| compound | space group | system | method | ionization energy [eV] |
|---|---|---|---|---|
| TiCaF<sub>5</sub> | C2/c, monoclinic | (001)-oriented surface, terminated by half a plane of CaF, with F beneath, from the bulk band edges | r2SCAN+U | 5.9 |